Relaxed structures from a DFT study of these cases:
- atomic O on the stepped Rh(211) surface; 1.4 O atoms/nm²
- subsurface interstitial O under the stepped Rh(211) surface; 1.4 O atoms/nm²
- inward diffusion of O at the stepped Rh(211) surface; 1.4 O atoms/nm²
- outward diffusion of O at the stepped Rh(211) surface; 1.4 O atoms/nm²
- the transition state for diffusion of O into the stepped Rh(211) surface; 1.4 O atoms/nm²

They can include metastable forms, forms that only their symmetry keeps from distorting, and reference structures, such as a clean host or a free molecule. Many lattices were held, and may come from another functional. Learned potentials proposed many of the starting structures, and made any amorphous part.

A slab (1 O and 56 Rh atoms), relaxed in rev-vdW-DF2 with the first 16 atoms held:
57
Lattice="8.5123 0 0 -1.7025 8.3403 0 0 0 23.6" pbc="T T F"
Rh 4.256 1.738 5.5
Rh 5.959 3.823 5.5
Rh -0.851 5.908 5.5
Rh 0.851 7.993 5.5
Rh 6.81 1.39 6.277
Rh 0 3.475 6.277
Rh 1.702 5.56 6.277
Rh 3.405 7.645 6.277
Rh 0.851 1.042 7.054
Rh 2.554 3.128 7.054
Rh 4.256 5.213 7.054
Rh 5.959 7.298 7.054
Rh 3.405 0.695 7.831
Rh 5.107 2.78 7.831
Rh 6.81 4.865 7.831
Rh 0 6.95 7.831
Rh 5.977 0.332 8.573
Rh 7.681 2.42 8.58
Rh 0.869 4.503 8.578
Rh 2.57 6.586 8.58
Rh 1.713 2.076 9.377
Rh 3.416 4.161 9.377
Rh 5.121 6.244 9.378
Rh -1.689 8.33 9.378
Rh 4.264 1.731 10.143
Rh 5.965 3.817 10.14
Rh -0.841 5.899 10.146
Rh 0.858 7.988 10.14
Rh 6.812 1.379 10.891
Rh -0.002 3.47 10.903
Rh 1.707 5.563 10.903
Rh 3.417 7.646 10.891
Rh 0.847 1.042 11.698
Rh 2.559 3.124 11.689
Rh 4.256 5.217 11.698
Rh 5.96 7.297 11.698
Rh 3.397 0.696 12.44
Rh 5.105 2.788 12.44
Rh 6.809 4.878 12.471
Rh -0.012 6.949 12.471
Rh 5.972 0.336 13.213
Rh 7.679 2.427 13.219
Rh 0.877 4.497 13.187
Rh 2.563 6.586 13.219
Rh 1.712 2.088 14.052
Rh 3.404 4.161 14.052
Rh 5.121 6.242 14.066
Rh -1.686 8.33 14.066
Rh 4.269 1.727 14.737
Rh 5.923 3.796 14.72
Rh 0.871 8.033 14.72
Rh -0.883 5.934 14.811
Rh 6.782 1.415 15.449
Rh 3.375 7.667 15.449
Rh -0.038 3.425 15.497
Rh 1.744 5.608 15.497
O 0.072 5.153 16.427

A slab (1 O and 56 Rh atoms), relaxed in rev-vdW-DF2 with the first 16 atoms held:
57
Lattice="8.5123 0 0 -1.7025 8.3403 0 0 0 23.6" pbc="T T F"
Rh 4.256 1.738 5.5
Rh 5.959 3.823 5.5
Rh -0.851 5.908 5.5
Rh 0.851 7.993 5.5
Rh 6.81 1.39 6.277
Rh 0 3.475 6.277
Rh 1.702 5.56 6.277
Rh 3.405 7.645 6.277
Rh 0.851 1.042 7.054
Rh 2.554 3.128 7.054
Rh 4.256 5.213 7.054
Rh 5.959 7.298 7.054
Rh 3.405 0.695 7.831
Rh 5.107 2.78 7.831
Rh 6.81 4.865 7.831
Rh 0 6.95 7.831
Rh 5.979 0.337 8.581
Rh 7.681 2.417 8.577
Rh 0.865 4.499 8.581
Rh 2.57 6.589 8.574
Rh 1.713 2.077 9.379
Rh 3.419 4.158 9.376
Rh 5.122 6.244 9.376
Rh -1.692 8.332 9.379
Rh 4.266 1.73 10.142
Rh 5.971 3.812 10.139
Rh -0.841 5.9 10.142
Rh 0.855 7.99 10.146
Rh 6.81 1.383 10.91
Rh 0.007 3.476 10.91
Rh 1.713 5.566 10.881
Rh 3.402 7.634 10.881
Rh 0.852 1.042 11.703
Rh 2.552 3.135 11.694
Rh 4.255 5.214 11.692
Rh 5.951 7.298 11.694
Rh 3.402 0.7 12.454
Rh 5.101 2.788 12.451
Rh 6.801 4.87 12.451
Rh -0.006 6.952 12.454
Rh 5.98 0.344 13.23
Rh 7.679 2.418 13.205
Rh 0.859 4.498 13.23
Rh 2.572 6.588 13.213
Rh 1.714 2.081 14.04
Rh -1.696 8.33 14.041
Rh 3.417 4.153 14.058
Rh 5.126 6.247 14.058
Rh 4.279 1.729 14.736
Rh 5.937 3.84 14.719
Rh -0.839 5.887 14.736
Rh 0.863 7.983 14.737
Rh 1.671 5.58 15.444
Rh 3.379 7.672 15.445
Rh 6.769 1.355 15.557
Rh 0.027 3.522 15.556
O 7.851 2.278 16.781

A slab (1 O and 56 Rh atoms), relaxed in rev-vdW-DF2 with the first 16 atoms held:
57
Lattice="8.5123 0 0 -1.7025 8.3403 0 0 0 23.6" pbc="T T F"
Rh 4.256 1.738 5.5
Rh 5.959 3.823 5.5
Rh -0.851 5.908 5.5
Rh 0.851 7.993 5.5
Rh 6.81 1.39 6.277
Rh 0 3.475 6.277
Rh 1.702 5.56 6.277
Rh 3.405 7.645 6.277
Rh 0.851 1.042 7.054
Rh 2.554 3.128 7.054
Rh 4.256 5.213 7.054
Rh 5.959 7.298 7.054
Rh 3.405 0.695 7.831
Rh 5.107 2.78 7.831
Rh 6.81 4.865 7.831
Rh 0 6.95 7.831
Rh 5.976 0.332 8.579
Rh 7.679 2.419 8.579
Rh 0.868 4.504 8.579
Rh 2.571 6.589 8.579
Rh 1.713 2.08 9.374
Rh 3.415 4.162 9.381
Rh 5.114 6.246 9.374
Rh -1.694 8.334 9.374
Rh 4.259 1.73 10.142
Rh 5.967 3.822 10.142
Rh -0.842 5.904 10.137
Rh 0.856 7.984 10.137
Rh 6.816 1.385 10.902
Rh 0.004 3.476 10.906
Rh 1.708 5.556 10.902
Rh 3.405 7.641 10.906
Rh 0.859 1.04 11.681
Rh 2.555 3.13 11.706
Rh 4.254 5.211 11.706
Rh 5.963 7.291 11.681
Rh 5.114 2.775 12.43
Rh -0.008 6.957 12.45
Rh 3.402 0.717 12.466
Rh 6.788 4.864 12.466
Rh 5.97 0.342 13.21
Rh 7.669 2.422 13.21
Rh 0.866 4.513 13.215
Rh 2.562 6.589 13.215
Rh 1.673 2.059 14.041
Rh 5.127 6.289 14.041
Rh -1.686 8.327 14.044
Rh 3.387 4.185 14.111
Rh -0.861 5.912 14.74
Rh 0.845 8.001 14.74
Rh 4.249 1.69 14.826
Rh 6.004 3.839 14.826
Rh -0.018 3.51 15.449
Rh 3.367 7.656 15.449
Rh 6.844 1.362 15.451
Rh 1.632 5.618 15.465
O 4.299 3.44 15.739

A slab (1 O and 56 Rh atoms), relaxed in rev-vdW-DF2 with the first 16 atoms held:
57
Lattice="8.5123 0 0 -1.7025 8.3403 0 0 0 23.6" pbc="T T F"
Rh 4.256 1.738 5.5
Rh 5.959 3.823 5.5
Rh -0.851 5.908 5.5
Rh 0.851 7.993 5.5
Rh 6.81 1.39 6.277
Rh 0 3.475 6.277
Rh 1.702 5.56 6.277
Rh 3.405 7.645 6.277
Rh 0.851 1.042 7.054
Rh 2.554 3.128 7.054
Rh 4.256 5.213 7.054
Rh 5.959 7.298 7.054
Rh 3.405 0.695 7.831
Rh 5.107 2.78 7.831
Rh 6.81 4.865 7.831
Rh 0 6.95 7.831
Rh 5.976 0.331 8.574
Rh 7.681 2.419 8.574
Rh 0.868 4.504 8.585
Rh 2.57 6.589 8.585
Rh 1.708 2.076 9.374
Rh 3.416 4.161 9.374
Rh 5.118 6.251 9.374
Rh -1.686 8.327 9.37
Rh 4.267 1.729 10.135
Rh 5.969 3.814 10.135
Rh -0.843 5.902 10.145
Rh 0.858 7.986 10.145
Rh 6.822 1.38 10.886
Rh 0.004 3.479 10.914
Rh 1.704 5.559 10.908
Rh 3.402 7.64 10.914
Rh 0.844 1.045 11.692
Rh 2.552 3.12 11.674
Rh 4.264 5.216 11.674
Rh 5.955 7.304 11.692
Rh 5.102 2.785 12.434
Rh 3.39 0.697 12.451
Rh 6.804 4.879 12.451
Rh -0.019 6.966 12.472
Rh 5.974 0.337 13.208
Rh 7.675 2.42 13.208
Rh 0.834 4.488 13.259
Rh 2.579 6.625 13.259
Rh 3.513 4.082 14.017
Rh 8.502 0.008 14.065
Rh 1.687 2.065 14.063
Rh 5.124 6.274 14.063
Rh 4.264 1.737 14.726
Rh 5.961 3.815 14.726
O 2.078 5.253 14.731
Rh -0.913 5.929 14.758
Rh 0.818 8.049 14.758
Rh 6.767 1.425 15.461
Rh -0.105 3.496 15.509
Rh 3.364 7.744 15.509
Rh 1.18 5.987 16.231

A slab (1 O and 56 Rh atoms), relaxed in rev-vdW-DF2 with the first 16 atoms held:
57
Lattice="8.5123 0 0 -1.7025 8.3403 0 0 0 23.6" pbc="T T F"
Rh 4.256 1.738 5.5
Rh 5.959 3.823 5.5
Rh -0.851 5.908 5.5
Rh 0.851 7.993 5.5
Rh 6.81 1.39 6.277
Rh 0 3.475 6.277
Rh 1.702 5.56 6.277
Rh 3.405 7.645 6.277
Rh 0.851 1.042 7.054
Rh 2.554 3.128 7.054
Rh 4.256 5.213 7.054
Rh 5.959 7.298 7.054
Rh 3.405 0.695 7.831
Rh 5.107 2.78 7.831
Rh 6.81 4.865 7.831
Rh 0 6.95 7.831
Rh 5.975 0.337 8.579
Rh 7.673 2.423 8.585
Rh 0.865 4.503 8.579
Rh 2.57 6.589 8.579
Rh 1.714 2.083 9.355
Rh 3.408 4.167 9.376
Rh 5.111 6.253 9.376
Rh -1.698 8.33 9.355
Rh 4.253 1.738 10.149
Rh 5.962 3.82 10.149
Rh -0.852 5.911 10.149
Rh 0.87 7.978 10.131
Rh 6.797 1.387 10.911
Rh 0 3.488 10.911
Rh 1.703 5.556 10.912
Rh 3.409 7.646 10.912
Rh 0.906 0.998 11.588
Rh 2.539 3.119 11.697
Rh 4.246 5.221 11.694
Rh 5.964 7.314 11.697
Rh 3.4 0.702 12.481
Rh 5.073 2.796 12.456
Rh 6.787 4.896 12.456
Rh -0.008 6.954 12.481
Rh 5.979 0.321 13.233
Rh 0.881 4.503 13.233
Rh 2.563 6.595 13.227
Rh 7.53 2.54 13.254
O 0.517 1.315 13.499
Rh 3.445 4.188 14.064
Rh 5.097 6.213 14.064
Rh 1.909 2.223 14.491
Rh 6.716 8.11 14.491
Rh 4.338 1.731 14.797
Rh 5.935 3.842 14.781
Rh -0.828 5.829 14.797
Rh 0.893 7.959 14.8
Rh 6.769 1.431 15.54
Rh -0.048 3.507 15.541
Rh 1.687 5.561 15.476
Rh 3.401 7.661 15.476

A slab (1 O and 56 Rh atoms), relaxed in rev-vdW-DF2 with the first 16 atoms held:
57
Lattice="8.5123 0 0 -1.7025 8.3403 0 0 0 23.6" pbc="T T F"
Rh 4.256 1.738 5.5
Rh 5.959 3.823 5.5
Rh -0.851 5.908 5.5
Rh 0.851 7.993 5.5
Rh 6.81 1.39 6.277
Rh 0 3.475 6.277
Rh 1.702 5.56 6.277
Rh 3.405 7.645 6.277
Rh 0.851 1.042 7.054
Rh 2.554 3.128 7.054
Rh 4.256 5.213 7.054
Rh 5.959 7.298 7.054
Rh 3.405 0.695 7.831
Rh 5.107 2.78 7.831
Rh 6.81 4.865 7.831
Rh 0 6.95 7.831
Rh 5.969 0.367 8.586
Rh 7.707 2.395 8.581
Rh 0.834 4.504 8.586
Rh 2.561 6.597 8.595
Rh 3.262 4.074 9.295
Rh 5.173 6.415 9.295
Rh 0.041 0.008 9.403
Rh 1.703 2.043 9.403
Rh 4.268 1.71 10.175
Rh 6.151 3.666 10.19
Rh -0.821 5.902 10.175
Rh 0.874 7.974 10.175
O 4.659 4.884 10.336
Rh 6.844 1.328 10.966
Rh 0.068 3.455 10.966
Rh 1.725 5.55 10.97
Rh 3.42 7.625 10.97
Rh 0.87 1.027 11.751
Rh 2.584 3.112 11.762
Rh 5.98 7.271 11.762
Rh 4.206 5.254 12.166
Rh 3.402 0.702 12.504
Rh 5.123 2.762 12.517
Rh 6.831 4.854 12.517
Rh -0.007 6.952 12.504
Rh 5.989 0.314 13.283
Rh 7.688 2.41 13.27
Rh 0.89 4.494 13.283
Rh 2.494 6.651 13.344
Rh 1.716 2.069 14.13
Rh -1.684 8.33 14.13
Rh 3.389 4.13 14.323
Rh 5.143 6.279 14.323
Rh 4.253 1.724 14.808
Rh 5.969 3.814 14.799
Rh -0.839 5.913 14.808
Rh 0.832 8.009 14.833
Rh 6.784 1.419 15.512
Rh -0.033 3.495 15.512
Rh 1.636 5.597 15.553
Rh 3.356 7.703 15.553

A slab (1 O and 56 Rh atoms), relaxed in rev-vdW-DF2 with the first 16 atoms held:
57
Lattice="8.5123 0 0 -1.7025 8.3403 0 0 0 23.6" pbc="T T F"
Rh 4.256 1.738 5.5
Rh 5.959 3.823 5.5
Rh -0.851 5.908 5.5
Rh 0.851 7.993 5.5
Rh 6.81 1.39 6.277
Rh 0 3.475 6.277
Rh 1.702 5.56 6.277
Rh 3.405 7.645 6.277
Rh 0.851 1.042 7.054
Rh 2.554 3.128 7.054
Rh 4.256 5.213 7.054
Rh 5.959 7.298 7.054
Rh 3.405 0.695 7.831
Rh 5.107 2.78 7.831
Rh 6.81 4.865 7.831
Rh 0 6.95 7.831
Rh 5.97 0.318 8.578
Rh 7.689 2.41 8.565
Rh 0.882 4.513 8.579
Rh 2.572 6.588 8.582
Rh 1.721 2.065 9.381
Rh 3.403 4.163 9.387
Rh 5.114 6.258 9.387
Rh -1.679 8.326 9.381
Rh 4.249 1.717 10.15
Rh 5.915 3.859 10.052
Rh -0.833 5.919 10.15
Rh 0.864 7.982 10.154
Rh 6.814 1.265 10.872
Rh 0.123 3.496 10.872
Rh 1.719 5.571 10.93
Rh 3.398 7.627 10.93
Rh 0.875 1.023 11.733
Rh 2.551 3.123 11.731
Rh 4.252 5.216 11.739
Rh 5.963 7.302 11.731
O 6.796 3.139 11.785
Rh 3.391 0.677 12.488
Rh 0.015 6.967 12.488
Rh 4.963 2.757 12.591
Rh 6.803 5.011 12.591
Rh 5.973 0.32 13.276
Rh 0.881 4.509 13.276
Rh 2.572 6.588 13.26
Rh 7.762 2.35 13.424
Rh 1.747 2.06 14.126
Rh 3.41 4.171 14.142
Rh 5.108 6.25 14.142
Rh -1.669 8.302 14.126
Rh 4.255 1.707 14.834
Rh 5.97 3.813 14.837
Rh -0.822 5.915 14.834
Rh 0.872 7.976 14.804
Rh 6.757 1.38 15.55
Rh 0 3.529 15.55
Rh 1.697 5.586 15.524
Rh 3.379 7.646 15.524

A slab (1 O and 56 Rh atoms), relaxed in rev-vdW-DF2 with the first 16 atoms held:
57
Lattice="8.5123 0 0 -1.7025 8.3403 0 0 0 23.6" pbc="T T F"
Rh 4.256 1.738 5.5
Rh 5.959 3.823 5.5
Rh -0.851 5.908 5.5
Rh 0.851 7.993 5.5
Rh 6.81 1.39 6.277
Rh 0 3.475 6.277
Rh 1.702 5.56 6.277
Rh 3.405 7.645 6.277
Rh 0.851 1.042 7.054
Rh 2.554 3.128 7.054
Rh 4.256 5.213 7.054
Rh 5.959 7.298 7.054
Rh 3.405 0.695 7.831
Rh 5.107 2.78 7.831
Rh 6.81 4.865 7.831
Rh 0 6.95 7.831
Rh 0.838 4.528 8.548
Rh 5.989 0.323 8.591
Rh 7.67 2.412 8.57
Rh 2.576 6.598 8.57
Rh 1.706 2.046 9.356
Rh 3.444 4.174 9.356
Rh 5.121 6.243 9.389
Rh -1.688 8.329 9.389
Rh 4.302 1.7 10.14
Rh 5.986 3.814 10.153
Rh -0.86 5.915 10.153
Rh 0.865 7.968 10.153
O 2.154 3.454 10.813
Rh 6.84 1.37 10.926
Rh -0.029 3.474 10.921
Rh 1.697 5.588 10.921
Rh 3.43 7.62 10.926
Rh 5.96 7.297 11.717
Rh 0.896 1.05 11.752
Rh 4.257 5.168 11.751
Rh 3.45 0.6 12.428
Rh 5.21 2.755 12.428
Rh 6.796 4.883 12.481
Rh -0.02 6.96 12.481
Rh 2.702 3.007 12.652
Rh 5.979 0.331 13.235
Rh 7.712 2.423 13.272
Rh 0.796 4.563 13.313
Rh 2.573 6.554 13.271
Rh 8.501 0.001 14.102
Rh 5.104 6.266 14.102
Rh 4.187 1.794 14.717
Rh 1.539 2.034 14.659
Rh 3.422 4.341 14.66
Rh 5.93 3.849 14.766
Rh -0.911 5.956 14.79
Rh 0.819 8.015 14.766
Rh 6.709 1.44 15.474
Rh 3.336 7.735 15.474
Rh -0.149 3.594 15.589
Rh 1.556 5.682 15.589

A slab (1 O and 56 Rh atoms), relaxed in rev-vdW-DF2 with the first 16 atoms held:
57
Lattice="8.5123 0 0 -1.7025 8.3403 0 0 0 23.6" pbc="T T F"
Rh 4.256 1.738 5.5
Rh 5.959 3.823 5.5
Rh -0.851 5.908 5.5
Rh 0.851 7.993 5.5
Rh 6.81 1.39 6.277
Rh 0 3.475 6.277
Rh 1.702 5.56 6.277
Rh 3.405 7.645 6.277
Rh 0.851 1.042 7.054
Rh 2.554 3.128 7.054
Rh 4.256 5.213 7.054
Rh 5.959 7.298 7.054
Rh 3.405 0.695 7.831
Rh 5.107 2.78 7.831
Rh 6.81 4.865 7.831
Rh 0 6.95 7.831
Rh 5.975 0.334 8.581
Rh 7.679 2.418 8.58
Rh 0.866 4.505 8.581
Rh 2.572 6.588 8.58
Rh 1.71 2.076 9.383
Rh 3.415 4.165 9.383
Rh 5.116 6.252 9.363
Rh -1.698 8.332 9.363
Rh 4.265 1.731 10.141
Rh 5.963 3.82 10.143
Rh -0.846 5.903 10.137
Rh 0.854 7.989 10.143
Rh 6.818 1.383 10.912
Rh 0.004 3.472 10.906
Rh 1.706 5.557 10.906
Rh 3.413 7.639 10.912
Rh 0.857 1.048 11.712
Rh 2.553 3.128 11.693
Rh 4.252 5.206 11.712
Rh 5.971 7.287 11.676
Rh 3.406 0.697 12.443
Rh 5.106 2.779 12.443
Rh 6.798 4.872 12.443
Rh -0.009 6.961 12.443
Rh 5.962 0.345 13.22
Rh 7.69 2.422 13.218
Rh 0.844 4.523 13.217
Rh 2.57 6.577 13.218
Rh 1.687 2.058 14.123
Rh 3.429 4.191 14.123
Rh 5.117 6.252 14.051
Rh -1.697 8.331 14.051
Rh 6.003 3.84 14.736
Rh -0.877 5.929 14.737
Rh 0.844 7.946 14.736
Rh 4.287 1.712 14.815
Rh 6.785 1.419 15.444
Rh 3.371 7.664 15.444
O 2.858 2.88 15.545
Rh -0.071 3.54 15.47
Rh 1.625 5.617 15.47

A slab (1 O and 56 Rh atoms), relaxed in rev-vdW-DF2 with the first 16 atoms held:
57
Lattice="8.5123 0 0 -1.7025 8.3403 0 0 0 23.6" pbc="T T F"
Rh 4.256 1.738 5.5
Rh 5.959 3.823 5.5
Rh -0.851 5.908 5.5
Rh 0.851 7.993 5.5
Rh 6.81 1.39 6.277
Rh 0 3.475 6.277
Rh 1.702 5.56 6.277
Rh 3.405 7.645 6.277
Rh 0.851 1.042 7.054
Rh 2.554 3.128 7.054
Rh 4.256 5.213 7.054
Rh 5.959 7.298 7.054
Rh 3.405 0.695 7.831
Rh 5.107 2.78 7.831
Rh 6.81 4.865 7.831
Rh 0 6.95 7.831
Rh 7.661 2.397 8.541
Rh 0.886 4.525 8.541
Rh 5.967 0.333 8.59
Rh 2.57 6.597 8.59
Rh 0.002 0 9.392
Rh 1.745 2.05 9.354
Rh 3.406 4.168 9.392
Rh 5.112 6.251 9.39
Rh 4.262 1.74 10.158
Rh 5.949 3.827 10.152
Rh -0.858 5.916 10.152
Rh 0.85 7.987 10.158
Rh 0.065 3.422 10.668
Rh 6.797 1.398 10.926
Rh 1.692 5.571 10.926
Rh 3.395 7.654 10.931
Rh 0.846 1.045 11.73
Rh 2.55 3.132 11.73
Rh 4.209 5.228 11.714
Rh 5.935 7.341 11.714
Rh 3.387 0.71 12.485
Rh 5.097 2.787 12.495
O -0.384 3.789 12.484
Rh 6.627 5.015 12.513
Rh -0.009 6.96 12.495
Rh 5.944 0.312 13.264
Rh 2.585 6.624 13.264
Rh 7.615 2.226 13.47
Rh 1.045 4.603 13.471
Rh 1.739 2.056 14.121
Rh 3.477 4.153 14.134
Rh 5.088 6.271 14.128
Rh -1.671 8.273 14.134
Rh 4.268 1.732 14.787
Rh 5.986 3.803 14.835
Rh -0.826 5.885 14.835
Rh 0.859 7.983 14.787
Rh 6.74 1.327 15.613
Rh -0.004 3.478 15.578
Rh 1.751 5.641 15.613
Rh 3.353 7.688 15.56

A slab (1 O and 56 Rh atoms), relaxed in rev-vdW-DF2 with the first 16 atoms held:
57
Lattice="8.5123 0 0 -1.7025 8.3403 0 0 0 23.6" pbc="T T F"
Rh 4.256 1.738 5.5
Rh 5.959 3.823 5.5
Rh -0.851 5.908 5.5
Rh 0.851 7.993 5.5
Rh 6.81 1.39 6.277
Rh 0 3.475 6.277
Rh 1.702 5.56 6.277
Rh 3.405 7.645 6.277
Rh 0.851 1.042 7.054
Rh 2.554 3.128 7.054
Rh 4.256 5.213 7.054
Rh 5.959 7.298 7.054
Rh 3.405 0.695 7.831
Rh 5.107 2.78 7.831
Rh 6.81 4.865 7.831
Rh 0 6.95 7.831
Rh 5.977 0.332 8.578
Rh 7.674 2.42 8.576
Rh 0.866 4.507 8.576
Rh 2.573 6.588 8.578
Rh 1.711 2.078 9.363
Rh 3.414 4.162 9.384
Rh 5.115 6.249 9.378
Rh -1.693 8.333 9.384
Rh 4.263 1.731 10.143
Rh 5.962 3.818 10.145
Rh -0.846 5.906 10.144
Rh 0.859 7.987 10.143
Rh 6.801 1.377 10.893
Rh -0.016 3.488 10.881
Rh 1.713 5.572 10.893
Rh 3.421 7.632 10.907
Rh 0.846 1.019 11.688
Rh 2.576 3.137 11.688
Rh 4.259 5.202 11.704
Rh 5.97 7.297 11.704
Rh 3.437 0.668 12.445
Rh 5.112 2.772 12.475
Rh 6.789 4.883 12.456
Rh 0.009 6.947 12.474
Rh 5.981 0.327 13.226
O 1.323 2.395 13.25
Rh 7.64 2.425 13.213
Rh 0.854 4.54 13.213
Rh 2.579 6.584 13.226
Rh 3.436 4.154 14.129
Rh 5.122 6.243 14.079
Rh -1.681 8.313 14.129
Rh -0.857 5.909 14.75
Rh 4.311 1.728 14.773
Rh 5.956 3.828 14.75
Rh 0.872 7.94 14.773
Rh 1.794 2.01 15.076
Rh 6.801 1.403 15.48
Rh 1.688 5.566 15.48
Rh 3.403 7.647 15.466
Rh -0.093 3.551 15.558
